Computed values

## SiH3(NiPr2) adsorbed on Si(100)-(2×1), with one F on each dimer atom, coverage 0.85 per nm², intact
RPBE-D3//r²SCAN+rVV10 results
remark: not checked against measurements; at best metastable, as a reacted form is lower in r2SCAN+rVV10
electronic adsorption energy ΔE_ads, exothermic negative: -0.44 eV

## SiCl2F2 adsorbed on the Si-terminated NiSi2(111) surface
RPBE//rev-vdW-DF2 results
remark: the same calculation in rev-vdW-DF2 missed its lab check
adsorbate binding energy (negative = attractive): 0.17 eV
formation energy relative to HF(g), SiH4(g), HCl(g) and H2(g): -3.51 eV

## clean (110) surface of tungsten, F atom (in F5Mo; bonded to Mo) of the adsorbed product of the step MoF6 → MoF5* + F*, surface coverage 0.88 nm⁻²
RPBE ΔSCF on r²SCAN+rVV10 geometries results
remark: not checked against measurements; the product may have lower forms
chemical shift of the fluorine 1s binding energy relative to fluorine bonded to molybdenum in MoF6 vapour, corrected by adding the work function of the adsorbate-free surface: -5.55 eV

## t-Hf0.5Zr0.5O2:Gd (P42/nmc) with 6.25% Gd on the cation sublattice and 1.56% charge-compensating V_O on the O sublattice, on a (001) polar-phase template at +3% epitaxial strain, in its own energetically favored orientation, one Hf15Zr15Gd2O63 quasirandom configuration
r2SCAN results
remark: not checked against measurements; the tetragonal cell is distorted, and is tetragonal only on average
mean optical dielectric constant: 4.74

## monoclinic hafnium oxide in P2_1/c, monoclinic, substitutional yttrium impurity at the hafnium site (Y_Hf), defect charge -1, conc. 1E20 cm-3, w/o free-carrier scattering, directional avg.
PBEsol (partly with r²SCAN force constants) + T-matrix and Boltzmann transport results
remark: the same calculation in r2SCAN missed its lab check on dopants that give free carriers; the host's anharmonic force constants fit less well than usual
phonon thermal conductivity at 300 K with the defect's mass mismatch but unchanged force constants: 12.7 W/m-K

## gas-phase reaction LaCl3(NH2Me) → LaCl3 + MeNH2
a collision-limit estimate on ωB97M(2)//PBE0-D3(BJ) results
remark: not checked against measurements
upper-limit estimate of log10(k_∞ / s⁻¹) at T = 200 °C: 3.5
upper-limit estimate of log10(k_∞ / s⁻¹) at T = 300 °C: 6.1
upper-limit estimate of log10(k_∞ / s⁻¹) at T = 400 °C: 7.9

## an O vacancy near the interface of amorphous HfO2 on amorphous InGa3Zn2O8, 0.7 Å into the amorphous InGa3Zn2O8 from interface 1, total charge +1, reaction: H in the O vacancy → the vacancy + H on a nearby anion
r2SCAN results
remark: one path at one site in one model; only H's modes are counted; not checked against measurements
ZPE correction to the forward barrier (H): -0.078 eV
ZPE correction to the forward barrier (D): -0.055 eV
zero-point vibrational energy correction to the reverse activation barrier, ordinary hydrogen (¹H): -0.179 eV
change in reverse barrier height due to zero-point energy, D case: -0.127 eV
zero-point energy correction to the reaction energy, with hydrogen: 0.101 eV
zero-point energy contribution to ΔE of reaction, with deuterium: 0.071 eV

## bare cobalt(0001), MoCl5 adsorbed on a full inhibitor layer of 3-hexyne (bound by hexyne → C6H9* + ½ H2; 3.4 per nm²), simulation cell cross-section 1.47 nm²
r²SCAN+rVV10 results
remark: not checked against measurements; the adsorbed precursor is ionized, so this holds only at about one per cell
molecular E_ads, negative for exothermic adsorption: -1.82 eV

## Al-site P at the [1-10] symmetric tilt Σ3 (111) grain boundary in CsCl-type IrAl, 0.62 nm² per solute atom
r2SCAN results
remark: not checked against measurements
solute segregation energy to the energetically preferred site from a substitutional site in bulk IrAl (negative if bound): -2.35 eV

## c-Ge (Fd-3m) at a substitutional Pb doping level of 6.8×10²⁰ cm⁻³ (atomic fraction 1.56%), neutral dopants arranged periodically, fixed undoped r2SCAN cell, without spin-orbit interaction, E_c evaluated at L
LAK on r²SCAN geometries results
remark: not checked against measurements
number of free carriers per dopant atom in the host bands: 0.00

## aqueous cleavage of the Sn-O bond of Sn(OH)3-OSn(OH)2CH3 (a cluster model of a tin-oxo resist) by OH⁻, 3 additional explicit water molecules, 1 M etchant, hydrolysis
PBE0-D3(BJ)/SMD//B3LYP-D4 results
remark: this method missed its lab check; the change with temperature is unreliable; the metal has fewer neighbors than in many solids, so may react far more easily than its film; the metal may hold too few waters; ωB97M-V's barriers on metals are below measured ones; forms with a further bridge, which can be much lower, were left out
log10 of the Eyring rate constant per bond (s⁻¹) at 80 °C and 1 M etchant: 9.4

## 3C-silicon carbide in F-43m, cubic, boron–boron defect pair (B_Si–B_Si), lowest-energy configuration for each charge state
DD-r²SCAN results
remark: not checked against measurements
charge-state -1 relaxation volume, Fermi level pinned to the valence band edge: -9.9 Å^3
ΔV_rel (q = -1, E_F = E_C): -9.6 Å^3
minimum dE_f/dε over defect orientations for biaxial tensile strain in the (001) plane, q = -1, E_F at the VBM: 177 meV/%
maximum dE_f/dε over defect orientations for biaxial tensile strain in the (001) plane, q = -1, E_F at the VBM: 203 meV/%
lowest slope of formation energy vs. tensile strain among defect orientations, uniaxial stress along [110], charge -1, Fermi level at the valence band maximum: 63 meV/%
max ∂E_form/∂ε for [110] uniaxial stress, tension positive, maximum taken over orientations, charge state q = -1, ε_F = VBM: 136 meV/%